[LDA on r2SCAN geometries] SiC (No. 216), anti-phase boundary on the (110) plane, translated parallel to the fault from the ideal position, 10×10²⁰ conduction electrons per cm³ (remark: not checked against measurements): fault energy = 2088 mJ/m²
[HSE06 on r2SCAN geometries] AlN (No. 186), I_2 stacking fault on (0001), ε_xx = ε_yy = +2%, with x and y in the plane (remark: not checked against measurements): fault energy = 306 mJ/m²